Simulation summary

Formula	Case	Theory	Length of its H-F bond to the surface or its ligands (before the kick) [Å]	Bader charge of the kicked H (before the kick) [e]	Mean Bader charge of the F bonded to it (before the kick) [e]
α-cristobalite SiO₂(101) with 4.9 F per nm², after adding 4.9 HF per nm²	recoil ejection of H from the surface, kick along the outward normal to the H atom and not to its ligands, which has 1 H-F bond to the surface or its ligands and lies 1.16 Å below the highest atom, 1.63 nm² cell at 0 K	r2SCAN	0.990	0.79	-0.85